First-principles data

At the HSE06+D3(BJ) level, a substitutional arsenic impurity at the tellurium site (next to 1 Hg and 3 Zn) in HgZnSTe in P2, #3 (1/6 substitution) shows a computed widest gap in the density of states around EF of 1.112 eV and a computed HOMO-LUMO gap of 0.000 eV. At the r²SCAN level, a substitutional cobalt impurity at the nickel site (next to 1 Ge, 3 Ni, 6 Ru and 4 Si) in Ru2Ni5Ge2Si2 in P3m1, #156 (1/15 substitution) shows a length of lattice vector a of 3.946 Å, a lattice constant c of 10.08 Å, an average nearest-neighbor distance at the 14-coordinate dopant site of 2.636 Å and a per-atom volume change ΔV/V0 of -0.083 %. According to r2SCAN+SOC, a substitutional cesium impurity at the barium site in Ba2LaPd4Sn3 in C222, #21 (1/6 substitution) (remark: doubtful: it includes the strain energy of another functional's geometry) has an energy of substitution of 1.90 eV. At the GGA-PBEsol level, Ni3Si4(010) surface in C2/m, #12 (film 3.6 angstroms in thickness) shows a specific surface energy of 1.72 J m⁻². According to DD-r2SCANH, a substitutional selenium impurity at the bromine site in zinc-blende LiBr (1/27 substitution) (remark: doubtful) has a computed widest gap in the density of states around EF of 3.629 eV. When undoped LiBr (rock salt, Fm-3m) is measured, the band gap is 7.6 eV (mostly low-temperature values). According to r2SCAN+D3(BJ)-ATM, a neutral aluminum vacancy defect (site 3 of 3) in Sc3Ga2Al3N8 in P3m1, #156 (64 atoms/cell) has a total spin magnetic moment of the cell of 3 μ_B and a highest spin moment of any atom of 0.625 μ_B. According to ωB97X, CaPbMoO5 in Imm2, #44 has a computed energy gap of 7.99 eV. At the r²SCAN level, the (100) surface of Sr2Pd4P3 in I-4m2 (6.3 Å film) shows a density of electronic states g(E) within roughly 0.2 eV on either side of the Fermi level of 0.441 states/eV per atom. At the rev-vdW-DF2 level, a sheet of Po2Bi2S in R-3m (1 layer) shows a directionally averaged hole effective mass (harmonic mean) of 0.359 m_0. At the r2SCAN+D3(BJ)-ATM level, the neutral rubidium self-interstitial in RbTaSBr4 in C2, #5 (28-atom host supercell, chemical potentials taken from the elemental phases) (remark: doubtful: it includes the strain energy of another functional's geometry) shows an E_f of -0.93 eV. At the HSEsol level, a substitutional germanium impurity at the copper site in CuAl2O4 in Fddd, #70 (1/4 substitution) (remark: doubtful: the cells may differ in a second way, such as a distortion that only some of them made, so their differences needn't come from the stated change) shows a density of electronic states g(E) within roughly 0.4 eV on either side of the Fermi level of 0.087 states/eV per atom. At the WC level, CoNiPtSi3 in Pm, #6 (remark: doubtful: it includes the strain energy of another functional's geometry) shows an alloy formation enthalpy from the P21/m parent compounds CoNi2Si3 and CoPt2Si3 of 9.909 meV per atom.